Calculated properties

At the MACE-MPA-0 (machine-learned potential) level, GeTi2SnO8 in R3m shows a highest zone-centre vibration of the computed cell of 956.7 cm⁻¹.

According to rVV10, the (1 1 0) surface plane of Pd-Fe compound PdFe3 in Fm-3m, No. 225 (8.3 Å thick) has a magnetic moment of 2.17 μB per atom.

According to GGA-PBEsol, the (1 1 0) surface plane of B2 AlPd in Pm-3m, No. 221 (12.9 Å thick) has a surface energy of 1.40 J/m².

According to GGA-PBEsol, a Sb-for-Ge substitution (Sb_Ge) (site 1 of 2) in germanium(IV) selenide (GeSe2) in Fdd2, No. 43 (1-in-12 replacement) has a net spin moment of the cell of 1 μB and a largest spin moment on one atom of 0.132 μB.

According to GGA-PBEsol, the (11-20) surface of Al2AsSb in R3m (12.6 Å film) has an ionization energy of 4.97 eV.

At the LDA level, neutral interstitial Ga (Ga_i) in titanium gallium arsenide Ti2GaAs3 in P-6m2, No. 187 (24-atom simulation cell) (remark: doubtful: the cells may differ in a second way, such as a distortion that only some of them made, so their differences needn't come from the stated change) shows a density of states within about 0.4 eV of the Fermi level of 0.494 states/eV per atom.

According to LAK, a Sb-for-Ti substitution (Sb_Ti) in dolomite-type B2BaO6Ti (1-in-4 replacement) has a calculated widest gap near the Fermi level of 2.503 eV and a calculated gap between filled and empty levels of 0.413 eV.

At the GGA-PBEsol level, the (1 1 0) surface plane of Cu-Sn compound CuSn4 in Ccce, No. 68 (11.1 Å thick) shows a mean distance to the nearest neighbour of 2.656 Å, a distance between the film's outermost nuclei of 10.07 Å and a shortest distance between two atoms of 2.627 Å.

According to MACE-MPA-0 (machine-learned potential), lutetium orthoaluminate (LuAlO3) in Imma, No. 74 has a formation energy of -3.47 eV per atom.

According to GGA-PBEsol, the (11-20) surface plane of NiAs-type nickel monotelluride (6.0 Å thick) has a work function of 4.70 eV.

At the WC level, the (1 1 1) surface plane of Pt-Cu compound PtCu3 in Pm-3m, No. 221 (8.6 Å thick) (remark: doubtful: it includes the strain energy of another functional's geometry) shows a surface energy of 1.78 J/m².

At the r²SCAN level, a neutral vacant Ti site (Va_Ti) (15-fold site) in pentatitanium trisilicide (Ti5Si3) in P63/mcm, No. 193 (32-atom simulation cell) shows a density of states within about 0.4 eV of the Fermi level of 0.657 states/eV per atom.

At the GGA-PBE level, a neutral vacant W site (Va_W) in S3SeTaW in P3m1, No. 156 (24-atom simulation cell) shows a density of states within about 0.4 eV of the Fermi level of 0.607 states/eV per atom.

According to GGA-PBEsol, the (1 0 0) surface plane of yttrium scandium indium nitride YSc3In2N6 in C2/m, No. 12 (9.8 Å thick) has a surface energy of 2.18 J/m².

At the r²SCAN level, the (1 1 0) surface plane of cobalt nickel silicide CoNiSi4 in I41/amd, No. 141 (3.8 Å thick) shows a work function of 4.72 eV.

According to PBEsol+D3(BJ), a neutral Si vacancy (site 2 of 2) in SnSi3O8 in Cmmm (24-atom cell, from the pure elements) (remark: doubtful) has a formation energy of 13.53 eV.